DFT results

## Cu1 Rh1 Se4 Sn1 [Imma]
r2SCAN + spin-orbit coupling results
valence-band spin splitting: 0.00 meV
spin-splitting parameter α of the valence band: 0.00 eV Å
SOC-induced conduction-band spin splitting: 0.00 meV
spin-splitting parameter α of the conduction band: 0.00 eV Å

## F1 P3 Sr5 [P6<sub>3</sub>/mcm]
r2SCAN + spin-orbit coupling results
valence-band spin splitting: 0.00 meV
spin-splitting parameter α of the valence band: 0.00 eV Å
SOC-induced conduction-band spin splitting: 0.00 meV
spin-splitting parameter α of the conduction band: 0.00 eV Å

## Au1 Cs1 Hg1 Se2 [Cmme]
r2SCAN + spin-orbit coupling results
valence-band spin splitting: 0.00 meV
spin-splitting parameter α of the valence band: 0.00 eV Å
SOC-induced conduction-band spin splitting: 0.00 meV
spin-splitting parameter α of the conduction band: 0.00 eV Å

## Ba3Sb2Se7 [C2/c]
r2SCAN + spin-orbit coupling results
valence-band spin splitting: 0.00 meV
spin-splitting parameter α of the valence band: 0.00 eV Å
SOC-induced conduction-band spin splitting: 0.00 meV
spin-splitting parameter α of the conduction band: 0.00 eV Å

## Pb2 Se5 [P1]
r2SCAN + spin-orbit coupling results
valence-band spin splitting: 6 meV
spin-splitting parameter α of the valence band: 0.19 eV Å
SOC-induced conduction-band spin splitting: 74 meV
spin-splitting parameter α of the conduction band: 0.57 eV Å

## Bi2 Np1 O8 Y1 [Cmmm]
r2SCAN + spin-orbit coupling results
valence-band spin splitting: 0.00 meV
spin-splitting parameter α of the valence band: 0.00 eV Å
SOC-induced conduction-band spin splitting: 0.00 meV
spin-splitting parameter α of the conduction band: 0.00 eV Å

## CuPO3 [Pbcm]
r2SCAN + spin-orbit coupling results
valence-band spin splitting: 0.00 meV
spin-splitting parameter α of the valence band: 0.00 eV Å
SOC-induced conduction-band spin splitting: 0.00 meV
spin-splitting parameter α of the conduction band: 0.00 eV Å

## C<sub>2</sub>H<sub>6</sub>CsF<sub>2</sub>Ga [C2/c]
r2SCAN + spin-orbit coupling results
valence-band spin splitting: 0.00 meV
spin-splitting parameter α of the valence band: 0.00 eV Å
SOC-induced conduction-band spin splitting: 0.00 meV
spin-splitting parameter α of the conduction band: 0.00 eV Å

## As1 Ba1 Na1 [P-62m]
r2SCAN + spin-orbit coupling results
valence-band spin splitting: 0.00 meV
SOC-induced conduction-band spin splitting: 0.00 meV

## C<sub>32</sub>H<sub>34</sub> [P-1]
r2SCAN + spin-orbit coupling results
valence-band spin splitting: 0.00 meV
spin-splitting parameter α of the valence band: 0.00 eV Å
SOC-induced conduction-band spin splitting: 0.00 meV
spin-splitting parameter α of the conduction band: 0.00 eV Å

## Au1 K3 Sn4 [Pmmn]
r2SCAN + spin-orbit coupling results
valence-band spin splitting: 0.00 meV
spin-splitting parameter α of the valence band: 0.00 eV Å
SOC-induced conduction-band spin splitting: 0.00 meV
spin-splitting parameter α of the conduction band: 0.00 eV Å

## Ag2 Rb2 S4 Zr1 [C222]
r2SCAN + spin-orbit coupling results
valence-band spin splitting: 11 meV
SOC-induced conduction-band spin splitting: 0.00 meV

## Cl5 K1 [Cm]
r2SCAN + spin-orbit coupling results
valence-band spin splitting: 0.00 meV
SOC-induced conduction-band spin splitting: 1 meV

## C<sub>6</sub>H<sub>14</sub>N<sub>4</sub>O<sub>6</sub> [P2<sub>1</sub>/c]
r2SCAN + spin-orbit coupling results
valence-band spin splitting: 0.00 meV
spin-splitting parameter α of the valence band: 0.00 eV Å
SOC-induced conduction-band spin splitting: 0.00 meV
spin-splitting parameter α of the conduction band: 0.00 eV Å

## CaC2O4·H2O [P21/c]
r2SCAN + spin-orbit coupling results
valence-band spin splitting: 0.00 meV
spin-splitting parameter α of the valence band: 0.00 eV Å
SOC-induced conduction-band spin splitting: 0.00 meV
spin-splitting parameter α of the conduction band: 0.00 eV Å

## Ba2 Pd1 S6 U1 [C2/m]
r2SCAN + spin-orbit coupling results
valence-band spin splitting: 0.00 meV
spin-splitting parameter α of the valence band: 0.00 eV Å
SOC-induced conduction-band spin splitting: 0.00 meV
spin-splitting parameter α of the conduction band: 0.00 eV Å

## C<sub>14</sub>H<sub>14</sub>Cu<sub>2</sub>I<sub>2</sub>N<sub>4</sub> [P-1]
r2SCAN + spin-orbit coupling results
valence-band spin splitting: 0.00 meV
spin-splitting parameter α of the valence band: 0.00 eV Å
SOC-induced conduction-band spin splitting: 0.00 meV
spin-splitting parameter α of the conduction band: 0.00 eV Å

## Br6 I1 K2 Na1 [P-1]
r2SCAN + spin-orbit coupling results
valence-band spin splitting: 0.00 meV
spin-splitting parameter α of the valence band: 0.00 eV Å
SOC-induced conduction-band spin splitting: 0.00 meV
spin-splitting parameter α of the conduction band: 0.00 eV Å

## Fr4 Hf1 Te4 [I-42m]
r2SCAN + spin-orbit coupling results
valence-band spin splitting: 5 meV
spin-splitting parameter α of the valence band: 0.11 eV Å
SOC-induced conduction-band spin splitting: 23 meV
spin-splitting parameter α of the conduction band: 0.32 eV Å

## Br7 In3 S1 [P3m1]
r2SCAN + spin-orbit coupling results
valence-band spin splitting: 22 meV
SOC-induced conduction-band spin splitting: 0.00 meV

## CsTlZnF4 [P21/m]
r2SCAN + spin-orbit coupling results
valence-band spin splitting: 0.00 meV
spin-splitting parameter α of the valence band: 0.00 eV Å
SOC-induced conduction-band spin splitting: 0.00 meV
spin-splitting parameter α of the conduction band: 0.00 eV Å

## NaAgCa2Br6 [R3]
r2SCAN + spin-orbit coupling results
valence-band spin splitting: 21 meV
SOC-induced conduction-band spin splitting: 0.00 meV

## F2 O5 Sb4 [P2<sub>1</sub>/c]
r2SCAN + spin-orbit coupling results
valence-band spin splitting: 0.00 meV
spin-splitting parameter α of the valence band: 0.00 eV Å
SOC-induced conduction-band spin splitting: 0.00 meV
spin-splitting parameter α of the conduction band: 0.00 eV Å

## germanium(IV) oxide [Pna2<sub>1</sub>]
r2SCAN + spin-orbit coupling results
valence-band spin splitting: 0.00 meV
SOC-induced conduction-band spin splitting: 0.00 meV

## Cd3 K2 Te4 [Pnma]
r2SCAN + spin-orbit coupling results
valence-band spin splitting: 0.00 meV
spin-splitting parameter α of the valence band: 0.00 eV Å
SOC-induced conduction-band spin splitting: 0.00 meV
spin-splitting parameter α of the conduction band: 0.00 eV Å

## Cs1 Cu1 Se3 Zr1 [Cmcm]
r2SCAN + spin-orbit coupling results
valence-band spin splitting: 0.00 meV
spin-splitting parameter α of the valence band: 0.00 eV Å
SOC-induced conduction-band spin splitting: 0.00 meV
spin-splitting parameter α of the conduction band: 0.00 eV Å

## Ag2 Ge1 Hg1 S3 Te1 [Cm]
r2SCAN + spin-orbit coupling results
valence-band spin splitting: 15 meV
SOC-induced conduction-band spin splitting: 24 meV
spin-splitting parameter α of the conduction band: 1.0 eV Å

## In7Te10 [R32]
r2SCAN + spin-orbit coupling results
valence-band spin splitting: 9 meV
spin-splitting parameter α of the valence band: 0.18 eV Å
SOC-induced conduction-band spin splitting: 6 meV
spin-splitting parameter α of the conduction band: 0.31 eV Å

## Bi1 In1 Ni2 Ti2 [I-42d]
r2SCAN + spin-orbit coupling results
valence-band spin splitting: 0.00 meV
SOC-induced conduction-band spin splitting: 13 meV
spin-splitting parameter α of the conduction band: 0.29 eV Å

## tritin tetraoxide [P4<sub>2</sub>/mbc]
r2SCAN + spin-orbit coupling results
valence-band spin splitting: 0.00 meV
spin-splitting parameter α of the valence band: 0.00 eV Å
SOC-induced conduction-band spin splitting: 0.00 meV
spin-splitting parameter α of the conduction band: 0.00 eV Å

## CsKNbSeS2 [P-1]
r2SCAN + spin-orbit coupling results
valence-band spin splitting: 0.00 meV
spin-splitting parameter α of the valence band: 0.00 eV Å
SOC-induced conduction-band spin splitting: 0.00 meV
spin-splitting parameter α of the conduction band: 0.00 eV Å

## Ag1 F2 O2 Ta1 [P2<sub>1</sub>/m]
r2SCAN + spin-orbit coupling results
valence-band spin splitting: 0.00 meV
spin-splitting parameter α of the valence band: 0.00 eV Å
SOC-induced conduction-band spin splitting: 0.00 meV
spin-splitting parameter α of the conduction band: 0.00 eV Å